DFT results

Crystal & System & Theory & Remark & Shortest Cl–Ta bond length to the surface [Å] & Longest adsorbate–surface Cl–Ta bond [Å] & Vertical position with respect to the top non-H surface atom prior to adsorption [Å] \\
\hline
uncovered (110) face of tantalum & Cl atom (bonded to 4 Ta of the surface) of reacted WCl5 (split into ClW (on Ta) and 4 × Cl (on Ta)), adsorbed at an areal density of 0.81/nm² & r2SCAN+rVV10 & other products may be lower & 2.51 & 2.93 & 1.9 \\